First-principles data

rev-vdW-DF2//r2SCAN+rVV10 gives RuCp2 adsorbed on Si(111), with one F on each top Si atom (molecular adsorption, coverage 0.87 nm⁻²) (remark: not checked against measurements; the gap nearly closes, so it's sensitive to the cell and method; an idealized termination) an adsorption energy (negative if bound) of -0.37 eV.
rev-vdW-DF2 gives Al/Ru-terminated RuAl(110) with adsorbed CCHCCC a shortest bond from adsorbate C to surface Ru of 1.87 Å, a shortest bond from adsorbate C to surface Al of 2.15 Å, a longest C-C bond length within the adsorbate of 1.42 Å and a C-H bond length within the adsorbate of 1.09 Å.